Simulation summary

crystal  space group  system  method  remark  result
α-quartz silica  P3221, trigonal  (Hf_Si + S_O) complex, charge +1, spin 1/2, about C1 symmetry, nucleus: O with 1 Si at 1.61 Å and 1 Hf at 1.93 Å, 2.81 Å from the atom with the most spin  hybrid DFT (HSE06)  -  ¹⁷O principal hyperfine coupling constant (smallest in magnitude) -9.86 MHz; intermediate-magnitude principal value of the ¹⁷O hyperfine tensor -10.0 MHz; ¹⁷O A-tensor eigenvalue of largest magnitude -26.2 MHz; core-polarisation term of the isotropic ¹⁷O HFCC 4.19 MHz
hydroxylated monoclinic HfO2(-111), with 2.3 terminal OH and 2.3 bridging OH per nm²  -  surface O atom (bonded to 2 H and Hf; 0.2 Å above the adsorbate-free surface's top heavy atom) beside intact adsorbed TiI4, coverage 0.76 per nm²  r2SCAN ΔSCF on r2SCAN+rVV10 geometries  its lab check passed, but had no case like this; a bond of the surface opens  O 1s BE (vs. E_vac of the adsorbate-free surface, one-point calibration to experiment) 539.23 eV; ΔBE(O 1s) vs. the substrate peak 4.03 eV; O 1s CLS in the initial-state approximation, relative to the substrate peak 2.24 eV; final-state contribution to the O 1s core-level shift relative to the substrate peak 1.79 eV